Cu | PBE | bulk modulus K 139 GPa [measured: bulk modulus = 140 GPa (cold-drawn)]